PET-OMat-S (machine-learned potential) predicts that Mn₂FePtNi₂ (P3m1) (remark: without LO-TO splitting) has a highest phonon wavenumber at q = 0 (without LO–TO splitting) of 241 cm⁻¹.

DFT-PBEsol gives PbB2ZrO6 (R-3) (remark: without LO-TO splitting) a highest phonon wavenumber at q = 0 (without LO–TO splitting) of 1222 cm⁻¹.

MACE-MPA-0 (machine-learned potential) predicts that ordered PbZr₀.₅Ti₀.₅O₃ (Pmm2) (remark: doubtful: it relaxed to a cell whose proportions differ from the given one's by over 8%; without LO-TO splitting) has a highest phonon wavenumber at q = 0 (without LO–TO splitting) of 739 cm⁻¹.

PET-OMAD-S+D3(BJ) (machine-learned potential) gives TaNb₂VN₄ (Pmm2) (under biaxial strain of +3% in the (001) plane, other dimensions fixed) (remark: without LO-TO splitting) a highest phonon wavenumber at q = 0 (without LO–TO splitting) of 608 cm⁻¹.

PET-OMAD-S (machine-learned potential) predicts that PtSbSe (Pmn21) (remark: without LO-TO splitting) has a highest phonon wavenumber at q = 0 (without LO–TO splitting) of 201 cm⁻¹.

DFT-HSE06 predicts that Hf₄Si₂CP (P3̄m1) (remark: without LO-TO splitting) has a highest phonon wavenumber at q = 0 (without LO–TO splitting) of 529 cm⁻¹.

PET-OMat-S (machine-learned potential) predicts that ZnHg5S2Te4 (P3m1) (remark: without LO-TO splitting) has a highest phonon wavenumber at q = 0 (without LO–TO splitting) of 248 cm⁻¹.

PET-OMat-S (machine-learned potential) gives Zr4TaGe3 (I4/mcm) (remark: without LO-TO splitting) a highest phonon wavenumber at q = 0 (without LO–TO splitting) of 258 cm⁻¹.

MACE-MPA-0 (machine-learned potential) gives TiPt₂CoGe₂ (P6̄m2) (remark: without LO-TO splitting) a highest phonon wavenumber at q = 0 (without LO–TO splitting) of 222 cm⁻¹.

DFT-HSE06 predicts that CuCo (Pmma) (remark: doubtful; without LO-TO splitting) has a highest phonon wavenumber at q = 0 (without LO–TO splitting) of 246 cm⁻¹.

PET-OMat-S (machine-learned potential) predicts that ScTi2BiO6 (I4mm) (remark: without LO-TO splitting) has a highest phonon wavenumber at q = 0 (without LO–TO splitting) of 795 cm⁻¹.

rigid-ion Morse (force field) predicts that Ba₃Sr₂ZnO₆ (C2) (remark: without LO-TO splitting) has a highest phonon wavenumber at q = 0 (without LO–TO splitting) of 480 cm⁻¹.

PET-MAD-S 1.6 (machine-learned potential) gives Au₂PSe (R3̄m) (remark: without LO-TO splitting) a highest phonon wavenumber at q = 0 (without LO–TO splitting) of 239 cm⁻¹.

PET-OMAD-S+D3(BJ) (machine-learned potential) predicts that C₁₆H₃₀Si₂ (P1̄) (under an applied pressure of 2 GPa) (remark: without LO-TO splitting) has a highest phonon wavenumber at q = 0 (without LO–TO splitting) of 3083 cm⁻¹.

DFT-HSE06 predicts that TiZnAl (P6₃/mmc) (remark: without LO-TO splitting) has a highest phonon wavenumber at q = 0 (without LO–TO splitting) of 352 cm⁻¹.

PET-OMAD-S+D3(BJ) (machine-learned potential) predicts that AlInSe₃ (R3m) (remark: without LO-TO splitting) has a highest phonon wavenumber at q = 0 (without LO–TO splitting) of 339 cm⁻¹.

DFT-PBEsol predicts that SrSi₆ (P4/mmm) (remark: without LO-TO splitting) has a highest phonon wavenumber at q = 0 (without LO–TO splitting) of 352 cm⁻¹.

MACE-MPA-0 (machine-learned potential) predicts that Ru₂Rh₄Ni₅ (P1̄) (remark: without LO-TO splitting) has a highest phonon wavenumber at q = 0 (without LO–TO splitting) of 215 cm⁻¹.

PET-OMat-S (machine-learned potential) predicts that Hf₂Ir₂Co₂InPb (P4̄m2) (remark: without LO-TO splitting) has a highest phonon wavenumber at q = 0 (without LO–TO splitting) of 172 cm⁻¹.

PET-OMat-S (machine-learned potential) gives VFe2Al (Fm-3m) (remark: without LO-TO splitting) a highest phonon wavenumber at q = 0 (without LO–TO splitting) of 377 cm⁻¹.

PET-OMAD-S (machine-learned potential) predicts that SrMg₆Al₂ (P4/mmm) (remark: without LO-TO splitting) has a highest phonon wavenumber at q = 0 (without LO–TO splitting) of 319 cm⁻¹.

SevenNet-0+D3(BJ) (machine-learned potential) gives C₄H₁₀F₄GeS₂ (P2₁/c) (under an applied pressure of 4.5 GPa) (remark: without LO-TO splitting) a highest phonon wavenumber at q = 0 (without LO–TO splitting) of 3175 cm⁻¹.

DFT-r2SCAN predicts that BaTaIrO₆ (P312) (remark: without LO-TO splitting) has a highest phonon wavenumber at q = 0 (without LO–TO splitting) of 725 cm⁻¹.

r²SCAN+D3(BJ) gives WMo₂SnSe₈ (P3m1) (remark: without LO-TO splitting) a highest phonon wavenumber at q = 0 (without LO–TO splitting) of 344 cm⁻¹.

DFT-PBEsol predicts that PtGe3SSe3 (Cm) (remark: without LO-TO splitting) has a highest phonon wavenumber at q = 0 (without LO–TO splitting) of 247 cm⁻¹.

DFT-PBEsol predicts that KH₂PO₃Te (Cm) (remark: without LO-TO splitting) has a highest phonon wavenumber at q = 0 (without LO–TO splitting) of 2277 cm⁻¹.

PET-MAD-S 1.6 (machine-learned potential) gives PbZn₂SnS₄ (Pmmm) (remark: without LO-TO splitting) a highest phonon wavenumber at q = 0 (without LO–TO splitting) of 273 cm⁻¹.

DFT-PBEsol gives Al₂TaN₃O (Immm) (remark: without LO-TO splitting) a highest phonon wavenumber at q = 0 (without LO–TO splitting) of 995 cm⁻¹.

MACE-MPA-0 (machine-learned potential) predicts that Pb₂Cd₂HgSe₅ (Cm) (remark: without LO-TO splitting) has a highest phonon wavenumber at q = 0 (without LO–TO splitting) of 164 cm⁻¹.

HSE06+D3(BJ) predicts that C₂₂H₁₈N₂O₂S₄ (P2₁/c) (under an applied pressure of 2 GPa) (remark: doubtful: the cell isn't fully relaxed; without LO-TO splitting) has a highest phonon wavenumber at q = 0 (without LO–TO splitting) of 3240 cm⁻¹.

PET-OMat-S (machine-learned potential) predicts that PdAu₆Sn (I4/mmm) (remark: without LO-TO splitting) has a highest phonon wavenumber at q = 0 (without LO–TO splitting) of 131 cm⁻¹.

PET-OMat-S (machine-learned potential) gives In3GaAs2Sb2 (Amm2) (remark: without LO-TO splitting) a highest phonon wavenumber at q = 0 (without LO–TO splitting) of 198 cm⁻¹.